GGA-PBEsol gives N atoms randomly occupying interstitial sites in ZrAl3 (space group I4/mmm) (Strukturbericht D023, 5.8 defects/100 lattice sites) (remark: the interstitials may not be on their most stable site) a minimum interatomic distance r_min for N-N pairs of 2.77 angstrom, a smallest separation between any nitrogen atom and its nearest zirconium neighbour of 2.16 angstrom, a smallest separation between any nitrogen atom and its nearest aluminum neighbour of 1.95 angstrom, a minimum interatomic distance r_min for Zr-Zr pairs of 3.94 angstrom, a smallest separation between any zirconium atom and its nearest aluminum neighbour of 2.79 angstrom and a minimum interatomic distance r_min for Al-Al pairs of 2.74 angstrom.